* Ca₃SnSe₄ (Cmmm): DFT-HSE06 computed largest gap near EF 2.444 eV, computed ε(lowest unoccupied) − ε(highest occupied) 2.444 eV
* RuCo₂Ni₂Al₅(11-20) surface (Cm), t_film = 6.1 Å: DFT-r2SCAN vacuum work function 4.85 eV
* Zr₅Se₈ (R-3m): BLYP (remark: doubtful: it includes the strain energy of another functional's geometry) formation energy -1.43 eV atom⁻¹
* InGaAsP (P1): BEEF-vdW atomic volume 26.6 Å3/atom
* SiO2 (P6322), Zn substituting for Si, 1 in 12: DFT-HSE06 substitutional energy 10.29 eV
* Ta₂Nb₄C₃N₃ (P-3m1), point defect O_N (next to 6 Ta), on 1 of 12 sublattice sites: SevenNet-l3i5 (machine-learned potential) substitutional energy -0.77 eV
* reidite (zirconium orthosilicate), point defect Zn_Si, on 1 of 8 sublattice sites: DFT-r2SCAN M_tot per cell 2 μB, maximum spin magnetic moment on a single atom 0.274 μB
* AuAlSe₂ (C2/m): HISS computed E_gap 2.20 eV
* HfRuSi (Pnma), (100) surface, 9.5 Å film: r2SCAN+D3(BJ)-ATM mean density of states in a window of roughly ±0.2 eV centred on EF 0.643 states/eV per atom
* Co₂Ni₃Cu₂Al₇ (Amm2): DFT (LDA) mean density of states in a window of roughly ±0.4 eV centred on EF 0.390 states/eV per atom
* CaH₂F₄(010) surface (Fddd), t_film = 10.1 Å: DFT (LDA) (remark: doubtful: it includes the strain energy of another functional's geometry) surface formation energy 0.66 J/m2
* Np₂NSb (R-3m): DFT-PBEsol mean density of states in a window of roughly ±0.4 eV centred on EF 2.411 states/eV per atom, spin polarization near EF 72.04 %, maximum spin magnetic moment on a single atom 2.881 μB